Crystal & System & Method & Remark & Result \\
\hline
Nb–N bond breaking by acid (H3O⁺) hydrolysis at an oxidized niobium nitride surface in water (cluster model: NbO(OH)2-NHNbO(OH)2) & hydrolysis reaction, 3 additional explicit waters, etchant concentration 1 mol/L & r2SCAN-D4/SMD//B3LYP-D4 & this method missed its lab check; the change with temperature is unreliable; the metal has fewer neighbors than in many solids, so may react far more easily than its film; the metal may hold too few waters; ωB97M-V's barriers on metals are below measured ones; forms with a further bridge, which can be much lower, were left out & log10 of the Eyring rate per bond in s⁻¹ (80 °C, 1 mol/L of etchant) 9.3; log10 of the Eyring rate per bond in s⁻¹ (160 °C, 1 mol/L of etchant) 10.2 \\
oxidation of the Ga–P bond in the GaP cluster model GaCl$_2$(H$_2$O)-PH$_2$ by H$_2$O$_2$ in aqueous solution & 1 M etchant, +3 explicit H2O, multi-step oxidation & ωB97M-V/SMD//B3LYP-D4 & this method missed its lab check; the change with temperature is unreliable; B3LYP-D4 and ωB97M-V disagree, so the saddle may be misplaced; probably too high, as this functional overestimates saddles with a long O-O bond; the metal has fewer neighbors than in many solids, so may react far more easily than its film; the metal may hold too few waters; ωB97M-V's barriers on metals are below measured ones & log10 of the Eyring rate per bond in s⁻¹ (80 °C, 1 mol/L of etchant) -3.8 \\
the aqueous cleavage of the In-O bond of InCl2(H2O)-OIn(OH)2(H2O) (a cluster model of In2O3) by F⁻ & 3 further explicit waters, etchant at 1 mol/L, a path on which the metal first binds the new group & LC-ωPBE-D3(BJ)/SMD//B3LYP-D4 & this method missed its lab check; the change with temperature is unreliable; the metal has fewer neighbors than in many solids, so may react far more easily than its film; the metal may hold too few waters; ωB97M-V's barriers on metals are below measured ones; forms with a further bridge, which can be much lower, were left out & log10 of the Eyring rate per bond in s⁻¹ (80 °C, 1 mol/L of etchant) 6.8 \\
OH⁻ attack on a Ge(SiH$_3$)(OH)$_2$-SiH$_3$ cluster representing SiGe with Ge–Si bond rupture in aqueous medium & associative attack at 1 molar etchant, with 6 more water molecules included explicitly & PBE0-D3(BJ)/SMD//B3LYP-D4 & this method missed its lab check; the change with temperature is unreliable; ωB97M-V's barriers for Ge and SiGe are far above those from measured etch rates & log10 of the Eyring rate per bond in s⁻¹ (80 °C, 1 mol/L of etchant) 0.7 \\
Si-H bond oxidation by HO$_2$⁻ in water, with the SiH$_2$(NH$_2$)-H cluster representing hydrogen-rich nitride or polysilazane & 1 M etchant, +3 explicit H2O, multi-step oxidation & LC-ωPBE-D3(BJ)/SMD//B3LYP-D4 & this method missed its lab check; the change with temperature is unreliable; probably overstates the barrier, as another protonated group would leave first & log10 of the Eyring rate per bond in s⁻¹ (80 °C, 1 mol/L of etchant) -1.7 \\
the aqueous oxidation of the Si-C bond of Si(OH)F2-CH3 (a cluster model of a low-k organosilicate) by HO2⁻ & 3 further explicit waters, etchant at 1 mol/L, multistep oxidation & PBE0-D3(BJ)/SMD//B3LYP-D4 & this method missed its lab check; the change with temperature is unreliable & log10 of the Eyring rate per bond in s⁻¹ (80 °C, 1 mol/L of etchant) -2.1 \\
the aqueous oxidation of the Ge-Si bond of GeH2F-SiH3 (a cluster model of SiGe) by H2O2 & 3 further explicit waters, etchant at 1 mol/L, multistep oxidation & r2SCAN-D4/SMD//B3LYP-D4 & this method missed its lab check; the change with temperature is unreliable; another saddle is lower in this method; ωB97M-V's barriers for Ge and SiGe are far above those from measured etch rates & log10 of the Eyring rate per bond in s⁻¹ (80 °C, 1 mol/L of etchant) 0.2 \\
aqueous HCl-assisted H$_2$O$_2$ oxidation of the Si-H bond of SiH$_2$(GeH$_3$)-H, a cluster model for SiGe & 3 extra waters included explicitly, relative to the preassociated etchant at 1 M, single-step oxidation path & ωB97M-V/C-PCM//B3LYP-D4 & this method missed its lab check; the change with temperature is unreliable; probably too high, as this functional overestimates saddles with a long O-O bond & log10 of the Eyring rate per bond in s⁻¹ (80 °C, 1 mol/L of preassociated etchant) -9.6 \\
SiF$_2$–NH linkage (Si–N) in the cyclic silicon nitride cluster SiF$_2$NH(SiH$_2$NH) cleaved by HF together with H$_3$O⁺ in aqueous solution & 3 additional explicit water molecules, 1 M preassociated etchant, associative pathway & ωB97M-V/C-PCM//B3LYP-D4 & this method missed its lab check; the change with temperature is unreliable; rough, as its top isn't a saddle; ωB97M-V's Si-N barriers are far below those from measured etch rates & log10 of the Eyring rate per bond in s⁻¹ (80 °C, 1 mol/L of preassociated etchant) 7.9 \\
the aqueous cleavage of the Si-O bond of Si(OSiH3)3-OH (a cluster model of SiO2) by water (helped by F⁻) & 3 further explicit waters, etchant at 1 mol/L, associative path & PBE0-D3(BJ)/SMD//B3LYP-D4 & this method missed its lab check; the change with temperature is unreliable & log10 of the Eyring rate per bond in s⁻¹ (80 °C, 1 mol/L of etchant) 0.5 \\
the aqueous cleavage of the Si-N bond of Si(NH2)(OH)2-N(SiH3)2 (a cluster model of silicon nitride) by water (helped by NH3) & 3 further explicit waters, etchant at 1 mol/L, associative path & LC-ωPBE-D3(BJ)/SMD//B3LYP-D4 & this method missed its lab check; the change with temperature is unreliable; ωB97M-V's Si-N barriers are far below those from measured etch rates & log10 of the Eyring rate per bond in s⁻¹ (80 °C, 1 mol/L of etchant) 1.8 \\
In-O bond breaking by HCl(aq) in In$_2$O$_3$ modeled as an InF$_2$(H$_2$O)-OIn(OH)$_2$(H$_2$O) cluster & route starting with metal binding of the new group, in 1 M pre-associated etchant with 3 extra explicit solvent waters & LC-ωPBE-D3(BJ)/SMD//B3LYP-D4 & this method missed its lab check; the change with temperature is unreliable; the metal has fewer neighbors than in many solids, so may react far more easily than its film; the metal may hold too few waters; ωB97M-V's barriers on metals are below measured ones; forms with a further bridge, which can be much lower, were left out & log10 of the Eyring rate per bond in s⁻¹ (80 °C, 1 mol/L of preassociated etchant) 7.4 \\